Computed values

We ran HISS on the (001) facet of LaCoGe$_2$ [Cmcm, orthorhombic] (6.3-Å-thick slab) and found that its calculated energy band gap is 0.00 eV. When VWCo$_2$Ge$_2$ [Pmn2$_1$, orthorhombic] is calculated with HSE06, the calculated energy band gap is 0.00 eV. We ran PBEsol+DMFT on V2W [P63/mmc] and found that its calculated energy band gap is 0.00 eV. We ran HSE06 on the (100) surface of Ag8As [I4/mmm] (8.7 Å film) and found that its calculated energy band gap is 0.00 eV.